Simulation summary

According to r2SCAN meta-GGA, monoclinic Th₄Pd₁₀In₂₁ (C2/m) has a states at the Fermi level of 0.29 per eV per atom.

According to r2SCAN shifted to the HSE06 gap, RbEuIrH6 (F-43m) has a direct absorption at 589 nm of 0.00 per μm and an efficiency of an ideal solar cell 0.5 μm thick by direct absorption of 7.7 %.